Task: estimate the PBE result for the point defect Sn_Se (q = 0) (next to 1 Sn and 2 Ti) in a sheet of SnTi₃Se₈ (36-atom cell) (remark: doubtful).
Answer: E_vac − EF 5.1 eV